Computed values

## Si<sub>0.5</sub>Ge<sub>0.5</sub>(100)-2×1 with one H per dimer atom, post-adsorption of 1.6 HF/nm², 1.23 nm² surface cell
rev-vdW-DF2//r²SCAN+rVV10 results
remark: a rebuilt layer, which a real surface needn't reach; one random arrangement of the alloy; r2SCAN+rVV10 missed its lab check on level shifts
shift of the vacuum level from the unmodified surface (against the potential deep in the slab): 0.19 eV

## N vacancy in the near-interface region of a SiO<sub>2</sub>/Si<sub>3</sub>N<sub>4</sub> heterostructure, at a depth of 5.0 Å in amorphous Si<sub>3</sub>N<sub>4</sub> from interface 2, 3-fold coordinated by Si
r²SCAN results
remark: one site in one model; a metastable level in HSE06; the same calculation in HSE06 missed its lab check
transition level above valence band of amorphous Si3N4 (+1/0): 1.24 eV

## rutile TiO2 with 1 Mg for Ti and 1 O vacancy in 8 formula units, lowest arrangement found, (101) film clamped to the lattice of RuO2, space group P1, the ideal rutile cell's axes
PBEsol on r²SCAN+rVV10 geometries results
remark: not checked against measurements; for one orientation of the dopants
mean Born effective charge of Mg along a: 2.39 e
mean Born effective charge of Mg along b: 2.35 e
mean Born effective charge of Mg along c: 2.37 e
mean Born effective charge of Ti along a: 5.71 e
mean Born effective charge of Ti along b: 5.50 e
mean Born effective charge of Ti along c: 6.42 e

## pristine Mo(110), reaction BuPO3H2 → O2P(OH)Bu* + H* (by O-H scission; BuPO3H2 = butylphosphonic acid), 1.12 nm² supercell
r²SCAN+rVV10 results
remark: not checked against measurements
reaction energy (from the separated reactants to the adsorbed products, with the surface annealed): -3.90 eV

## amorphous mixed oxide of indium, gallium and zinc in the atomic proportions 10:1:1, O atom (bonded to 3 In and 1 Ga; 3.06 Å from the defect) at an O vacancy (charge 0; the missing O was bonded to 2 In and 1 Ga; nearest metals Ga at 1.8 Å, In at 2.1 Å, In at 2.6 Å, In at 3.1 Å and In at 3.2 Å)
HSE06 on r²SCAN geometries results
remark: such values missed their lab check; a learned potential made the glass; it may ionize in a larger cell
quadrupole coupling C_Q of ¹⁷O: 3.57 MHz

## SiH<sub>3</sub>CH<sub>2</sub>CHCH<sub>2</sub> adsorbed on the (111) facet of CoSi<sub>2</sub> with Si as the terminating layer
rev-vdW-DF2 results
shortest bond from adsorbate C to surface Co: 2.10 Å
shortest bond from adsorbate C to surface Si: 2.13 Å
longest C-C bond length within the adsorbate: 1.51 Å
C-Si bond length within the adsorbate: 1.90 Å
Si-H bond length within the adsorbate: 1.49 Å

## wurtzite AlN with Mg on 16.7% of the cation sites and Ti on 16.7% of the cation sites, (0001) film at -1% biaxial strain, one quasi-random Al32Mg8Ti8N48 cell
PBEsol results
remark: not checked against measurements
longitudinal sound speed along c at open circuit: 9.33 km/s

## a-SiO<sub>2</sub> with OH:Si = 1:6 (Si<sub>36</sub>O<sub>75</sub>H<sub>6</sub> cell), one NH3 molecule, diffusion bottleneck in a single cell, its center 0.6 Å from the closest atom of the guest-free glass, closest contact d(H–O) = 2.01 Å
rev-vdW-DF2 on r²SCAN+rVV10 geometries results
remark: not checked against measurements; the glass is a bond-switching model; what the saddle joins is unconfirmed; the barrier is only a lower bound for its path; a lower path may be missing
barrier to permeation (highest point of the easiest path through the glass, relative to the free gas): 0.53 eV
barrier to diffusion (highest point of the easiest path through the glass, relative to the lowest site): 1.32 eV